First-principles data

Compound; Case; Theory; Remark; Result
Br adsorbed on clean Si(100)-p(2×2) with tilted dimers, 10.2 atoms/nm²; reaction HBr(g) → Br(surface) + 1/2 H2(g), periodic surface cell, 1.18 nm² in area; rev-vdW-DF2//r²SCAN+rVV10; "r2SCAN+rVV10 missed its lab check on metals; a rebuilt layer, which a real surface needn't reach"; mean reaction energy (from zero up to this coverage) -1.30 eV
wurtzite GaN with Sc on 50% of the cation sites, with the dopants filling adjacent basal planes in turn; stress-free, Ga24Sc24N48 cell; LDA; the same calculation in r2SCAN+rVV10 missed its lab check; "optical permittivity perpendicular to c 6.46; optical permittivity along c 6.48"
gaseous SnMe3(vinyl); name: trimethyl(vinyl)tin; PBE0-D3(BJ)//ωB97X-D3(BJ); not checked against measurements; "vertical ionization energy 9.05 eV; adiabatic ionization energy 8.41 eV"
α-alumina; substitutional carbon on the aluminum site next to an interstitial hydrogen atom, charge 0, C3 symmetry, local vibrational mode: the 2nd highest of 4, a bend or wag of H across its bond to C, 2-fold degenerate; r²SCAN; -; "isotope shift of the harmonic wavenumber (D in place of the defect's H) -370.5 cm-1; harmonic H/D wavenumber ratio (D in place of the defect's H) 1.354"
H(ads) on Mo(110) with an existing CH3 coverage of 5.3 nm⁻²; slab area 1.12 × 10⁻¹⁴ cm² per cell; rev-vdW-DF2; -; shortest bond from adsorbate H to surface Mo 1.89 Å
bare amorphous InGaZnO4; "Si atom (in SiH3; bonded to 3 H, and to O of the surface) of reacted SiH4 (split into SiH3 (on O) and H (on Ga)), coverage 0.86 per nm²"; r²SCAN+rVV10; "one small patch, and a learned potential made the glass; other products may be lower"; "shortest bond length Si-H 1.48 Å; longest bond length Si-H 1.50 Å; bond length Si-O (to the surface) 1.64 Å; height above the adsorbate-free surface's top heavy atom 0.1 Å"
a free-standing (001) film of 6 cation layers cut from non-polar orthorhombic (Pbcn) ZrO2; indexed on a 5.0 × 5.6 × 5.2 Å cell, bare; r²SCAN+rVV10; "not checked against measurements; the Pbcn crystal isn't quite a minimum; the film left that phase as it relaxed, and what it became depends on the search; the k-mesh can miss a band edge"; "ionisation energy (mean of both faces) 7.68 eV; electron affinity (mean of both faces) 3.71 eV; calculated band gap (counting any surface states) 3.97 eV"
Mn + Pb system (two neutral atoms in free space); lowest potential curve found, separated-atom asymptote set to zero; scalar-relativistic ωB97M-V; not checked against measurements; "interaction energy (0.35 Å apart) 7427.2 eV; interaction energy (0.4 Å apart) 5067.8 eV; interaction energy (0.45 Å apart) 3584.4 eV; interaction energy (0.5 Å apart) 2602.3 eV; interaction energy (0.6 Å apart) 1413.3 eV; interaction energy (0.7 Å apart) 794.6 eV"
hydroxylated wurtzite ZnO(0001) surface with a bridging OH density of 5.6 nm⁻²; reaction O-H* + GaEt3 → O-GaEt2* + C2H6 (first ligand exchange), slab model with a 1.08 nm² lateral cell; RPBE//r²SCAN+rVV10; "r2SCAN+rVV10 missed its lab check on barriers; the polar slab has an unscreened field"; "activation barrier (from an intermediate) 1.05 eV; transition-state energy (relative to the separated reactants) 0.41 eV; reverse barrier (from the adsorbed products) 1.38 eV"
wurtzite GaN alloyed with Mg and Si at 16.7% and 16.7% of the cation sites, respectively; (0001) film, -2% epitaxial strain, one Ga32Mg8Si8N48 SQS supercell; r²SCAN+rVV10; not checked against measurements; "static permittivity perpendicular to c (at fixed strain) 8.95; static permittivity along c (at fixed strain) 10.24"
F-terminated m-ZrO2(-111) (18.0 F nm⁻²); reaction ZrBr2* + F* + HBr(g) → ZrBr3* + HF(g) at a top Zr atom (originally bonded to already come out onto the surface, 6.4 Å from its site, and has 6 F), on a reconstructed surface, cell area 1.33 nm²; ωB97M-V//r²SCAN+rVV10; "not checked against measurements; a state may be metastable; the surface has many rebuilt forms, and lower ones may exist; the surface is metastable, as it has a lower form"; reaction energy of the ligand's uptake 0.27 eV
amorphous Al3Lu; melt-quenched, atoms at rest; LDA + Kubo-Greenwood on PBEsol geometries; "the same calculation in r2SCAN missed its lab check on glasses; a learned potential made the glass"; residual resistivity 106 μΩ cm
organosilicate glass (SiCOH) with CH2 as a quarter of its bridges (modelled as Si32C16O48H32); one HCl molecule, at one cell's lowest site, centred 2.99 Å from the nearest atom of the undisturbed glass, closest contact H to O 1.77 Å, at rest; r²SCAN+rVV10; the glass is a bond-switching model; "harmonic wavenumber of the guest with the glass held still (highest mode) 2470 cm-1; harmonic wavenumber of the guest with the glass held still (2nd highest mode) 610 cm-1; harmonic wavenumber of the guest with the glass held still (3rd highest mode) 490 cm-1; harmonic wavenumber of the guest with the glass held still (4th highest mode) 110 cm-1; harmonic wavenumber of the guest with the glass held still (5th highest mode) 40 cm-1; harmonic wavenumber of the guest with the glass held still (6th highest mode) 30 cm-1"
pristine (111) facet of Cu; ordered monolayer of the phosphonic acid C11H25O3P (R-PO(OH)2 → RPO3H* + ½ H2, R = undecyl), grafting density 3.64 molecules/nm², 1 per simulation cell; rev-vdW-DF2; this kind of calculation missed its lab check; monolayer thickness (from the uncoated surface's top atom to the molecules', not counting H) 11.8 Å
Cd-substituted ZnO in the rocksalt structure (Cd cation-site fraction 4.17%); zero external stress, random alloy modelled by one Zn46Cd2O48 SQS; LDA; not checked against measurements; lattice constant a 4.233 Å
the gas-phase ion-pair formation e⁻ + SnMe3F → SnMe2F⁺ + CH3⁻ + e⁻; -; PBE0-D3(BJ)//ωB97X-D3(BJ); not checked against measurements; thermochemical threshold energy at 0 K 10.01 eV